Calculated properties

Within PBE, the (11-20) face of NaBiS2 (sodium bismuth disulfide) in R-3m (thickness t = 12.2 Å) is found to have an E_surf of 0.4 J m-2. Al4N3F3 in C2 was studied in PBE, where its atomic volume equals 10 Å³ per atom. Within PBE, a neutral native phosphorus interstitial in Al3P2As in P3m1 (in-plane biaxial strain of -1.2%, (0001) orientation (pseudocubic {111}), 24-atom simulation cell, elemental phases as reference) (remark: doubtful: it includes the strain energy of another functional's geometry) is found to have a ΔE_f of 3.6 eV. Within r²SCAN+rVV10, Sb4SeTe5 in C2/m is found to have a computed energy band gap of 0.0 eV. Within PBE, the (001) face of Ni3Bi4 in C2/m (thickness t = 11.1 Å) is found to have an E_surf of 0.4 J m-2. Within PBEsol, antimony incorporated on the silicon sublattice (site 3 of 3) in Ge3Si3N8 in Pm (1/6 substitution) (remark: doubtful) is found to have a net spin magnetization integrated over the cell of 0.500 μ_B and a highest spin magnetic moment among all atomic sites of 0.100 μ_B. CrNb3S6 in P6_322 was studied in AM05, where its DOS within ~0.4 eV of E_F equals 0.278 states/eV per atom, its spin polarisation of the electronic states near the Fermi level equals 48.26 % and its highest spin magnetic moment among all atomic sites equals 2.677 μ_B. Within vdW-DF-cx, bcc elemental tantalum is found to have a bulk modulus K of 209 GPa. As measured, it has a bulk modulus of 194 GPa (bcc, isothermal, Birch-Murnaghan fit, static compression). Within PBEsol, K2Hg7 in P-3m1 is found to have an atomic volume of 28 Å³ per atom. Within MACE-MPA-0 (machine-learned potential), MgZnO2 in P4/mmm is found to have a highest Γ-point phonon frequency of the simulation cell of 460.5 1/cm and an energy of mixing ΔE_mix (reference states: ZnO and MgO, both in space group Fm-3m) of -9.110 meV per atom. Neutral neon at an interstitial site in Cd3S2Se in P3m1 (54 atoms per supercell) was studied in r2SCAN, where its computed maximum gap around the Fermi energy equals 1.178 eV and its computed energy gap between occupied and unoccupied states equals 1.178 eV. The (010) face of W3Mo2 in Fmmm (thickness t = 6.8 Å) was studied in PBE, where its electron work function equals 4.8 eV. Pb2TeSe in P4/mmm was studied in GFN1-xTB (tight binding), where its Hill shear modulus equals 47.65 GPa, its E_Hill equals 122.8 GPa, its energy of mixing ΔE_mix (reference states: PbSe and PbTe, both in space group Fm-3m) equals 39.53 meV per atom and its polycrystalline Poisson's ratio ν (Hill average) equals 0.288. InVSe4 in P2/m was studied in PBE+D3(BJ), where its average interlayer spacing equals 5.611 Å. The (110) face of gallite (copper thiogallate) (thickness t = 9.5 Å) was studied in PET-MAD-S 1.6+D3(BJ) (machine-learned potential), where its E_surf equals 0.7 J m-2. Cl substituting for Te in 1T-ZrTe2 in P-3m1 (1 in 18) was studied in LDA, where its DOS within ~0.4 eV of E_F equals 0.352 states/eV per atom.